Computed values

r2SCAN run on VWGe2Si2 [P4/mmm, no. 123] finished: heat of formation = -0.13 eV/atom
LDA run on Ba2Sn [Pnma] (remark: doubtful: it includes the strain energy of another functional's geometry) finished: heat of formation = -0.71 eV/atom
MACE-MPA-0 (machine-learned potential) run on TaAsP [C2/m, no. 12] finished: heat of formation = -0.55 eV/atom
PET-OMat-S (machine-learned potential) run on B12AsP [R3m, no. 160] finished: heat of formation = -0.20 eV/atom